Calculated properties

Within r2SCAN+rVV10, the band of the rock of CH3 bonded to N (mixed with the antisymmetric N-C stretch of CH3 bonded to N; the 4th highest in wavenumber of 4 such; one mode per cell) at the reacting site after the step O-SiMe3* + SiH(NMe2)3 → O-SiH(NMe2)2* + SiMe3(NMe2) (earlier: SiMe3(NMe2) binds at O-H and loses NMe2 as HNMe2) on α-cristobalite SiO2(101) surface with 4.9 single silanol groups per nm² (cell covering 1.6 square nanometres) (remark: not checked against measurements; the product may have lower forms) is found to have an infrared band strength per cell for out-of-plane polarisation of 4.4 km/mol.